Simulation summary

Within r2SCAN meta-GGA, a NaSn4As3(0001) slab (space group R-3m) (remark: perhaps lowered by a distortion) is found to have a surface energy σ of 0.33 J/m^2.
a ScAsS(001) slab (space group Pnma) was studied in r2SCAN meta-GGA (remark: may be polar), where its surface energy σ equals 0.59 J/m^2.
a CuGaSi2As4(211) slab (space group I-4) was studied in r2SCAN meta-GGA, where its surface energy σ equals 0.82 J/m^2.
Within r2SCAN meta-GGA, a MgZrOsSn(100) slab (space group F-43m) (remark: may be polar) is found to have a surface energy σ of 1.72 J/m^2.
The (102) surface of Ta4PtP (space group P4/mcc) was studied in r2SCAN meta-GGA, where its surface energy σ equals 2.38 J/m^2.
a V2O5(001) slab (space group C2) was studied in r²SCAN+rVV10, where its surface energy σ equals 0.52 J/m^2.
a NF3(10-10) slab (space group P-3) was studied in r²SCAN+rVV10, where its surface energy σ equals 0.07 J/m^2.
Within r2SCAN meta-GGA, a TaMo2Si6(103) slab (space group I4/mmm) is found to have a surface energy σ of 2.27 J/m^2.
Within r2SCAN meta-GGA, the (100) surface of Hf2Zr6Ta2O21 (space group Ima2) is found to have a surface energy σ of 1.61 J/m^2.
The (111) surface of LiSb3O8 (space group P21/c) was studied in r2SCAN meta-GGA, where its surface energy σ equals 1.37 J/m^2.
an ordered AgIn0.5Ga0.5Te2(211) slab (space group I-4) was studied in r²SCAN+rVV10, where its surface energy σ equals 0.48 J/m^2.
Within r2SCAN meta-GGA, a K2Pb3ThF12(10-12) slab (space group P-6) is found to have a surface energy σ of 0.45 J/m^2.
a Sc3O4(111) slab (space group Fd-3m) was studied in DFT (PBEsol), where its surface energy σ equals 1.19 J/m^2.
a Cs2LiAs7(10-11) slab (space group R3m) was studied in r²SCAN+rVV10 (remark: may be polar), where its surface energy σ equals 0.26 J/m^2.
a SrZn2Sb2(0001) slab (space group P-3m1) was studied in r2SCAN meta-GGA, where its surface energy σ equals 0.32 J/m^2.
a Sc4Zr2Tc3Al3(20-21) slab (space group P-3m1) was studied in r2SCAN meta-GGA, where its surface energy σ equals 1.94 J/m^2.